Simulation summary

SiO2 on (001)-oriented Si, Si dangling bond (backed by three Si, a model of the Pb1 centre) with added F (charge 0; at the interface; nearest its centre are F at 0.8 Å, Si at 0.8 Å and Si at 2.7 Å) in a stack by PBEsol on HSE06 geometries (remark: atoms' shifts narrowly missed their lab check; one small model of the interface) → defect-induced Si 2p BE shift in the initial-state approximation (one atom, 3.6 Å from the defect center) -0.02 eV, mean initial-state O 1s core-electron binding energy shift (ΔCEBE) induced by the defect on 2 atoms lying 3.7 Å from its centre -0.10 eV, defect-induced O 1s BE shift in the initial-state approximation (one atom, 3.8 Å from the defect center) 0.00 eV, defect-induced Si 2p BE shift in the initial-state approximation (one atom, 3.9 Å from the defect center) -0.04 eV, defect-induced O 1s BE shift in the initial-state approximation (one atom, 3.9 Å from the defect center) 0.02 eV, defect-induced Si 2p BE shift in the initial-state approximation (one atom, 4.2 Å from the defect center) -0.06 eV
atomic N adsorbed on TiN(111), with a full layer of F in the places of the next N, surface concentration 1.08E14 cm-2 by rev-vdW-DF2 (remark: not checked against measurements; an idealized termination; a bond of the surface opens) → adsorption energy, negative when adsorption is favourable -5.38 eV, ΔE_ads relative to ½ N2(g) -0.22 eV
α-GaN, Ga-site Cd paired with a Ga interstitial (Cd(Ga)–Ga(i)), lowest-energy structure taken separately for each charge by DD-r²SCAN (remark: not checked against measurements) → P_min (q = +2, EF at VBM), lowest principal value of the elastic dipole tensor Pij (P > 0 for expansion) 25.6 eV, P2 (principal elastic dipole components ordered P1 ≤ P2 ≤ P3, positive = expansive), q = +2, EF = E_VBM 26.7 eV, P_max(q = +2, EF = E_VBM), largest eigenvalue of the elastic dipole tensor (positive = expansion) 28.9 eV
Rh(hfac)(CO)2* → Rh(hfac)(CO)* + CO* on Rh(211) with 10.1 H atoms nm⁻² preadsorbed, 1.78 nm² cell, hfac: hexafluoroacetylacetonate by RPBE//rev-vdW-DF2 (remark: it binds differently on the clean surface) → change in transition-state energy from the clean surface, with both energies relative to the gas 1.17 eV